Task: estimate the HSE06+BSE result for La2Y3LuO9 (space group P3m1) (+1.6% biaxial strain in the (10-10) plane).
Answer: index of refraction at 589 nm (excitons included) 2.141

Task: estimate the HSE06+BSE result for orthorhombic barium metasilicate (under 3 GPa).
Answer: index of refraction at 589 nm (excitons included) 1.796
As measured, BaSiO3 (P212121) at ambient pressure has a refractive index of 1.67.

Task: estimate the HSE06+BSE result for aluminum nitride (space group No. 225) (uniaxial strain ∥ [001]: +0.75%).
Answer: index of refraction at 589 nm (excitons included) 2.367
In experiments on unstrained AlN (P63mc), the refractive index is 2.2.

Task: estimate the HSE06+BSE result for YHfNO$_2$ (space group No. 24) (under 5 GPa).
Answer: index of refraction at 589 nm (excitons included) 2.396

Q: What does HSE06+BSE give for MgSc$_2$SiO$_6$ (space group No. 187)?
A: The index of refraction at 589 nm (excitons included) is 2.010.

Task: estimate the HSE06+BSE result for Li$_2$AlGaSSe$_3$ (space group No. 1).
Answer: index of refraction at 589 nm (excitons included) 2.523

Task: estimate the G0W0+BSE result for Ge$_2$H$_{12}$B$_2$N$_2$ (space group No. 14) (under 4 GPa).
Answer: index of refraction at 589 nm (excitons included) 2.009

Q: What does G0W0+BSE give for GaBN2 (space group R3m)?
A: The index of refraction at 589 nm (excitons included) is 2.318.

Q: What does HSE06+BSE give for α-PbO2-type germania?
A: The index of refraction at 589 nm (excitons included) is 2.001.
Experimentally, GeO2 (amorphous) has a refractive index of 1.607 (at 589 nm).

Q: What does HSE06+BSE give for calcium magnesium tin oxide (CaMgSn$_2$O$_6$) (space group No. 31)?
A: The index of refraction at 589 nm (excitons included) is 2.028.

Task: estimate the HSE06+BSE result for magnesium zinc oxide (Mg$_3$ZnO$_4$) (space group No. 65) (at the lattice parameters of Mg$_3$MnO$_4$).
Answer: index of refraction at 589 nm (excitons included) 1.876

Q: What does HSE06+BSE give for indium disilicate (space group No. 12) (uniaxial strain ∥ [001]: +1.6%)?
A: The index of refraction at 589 nm (excitons included) is 1.893.

Q: What does HSE06+BSE give for CsRbCu2H4 (space group F-43m)?
A: The index of refraction at 589 nm (excitons included) is 2.394.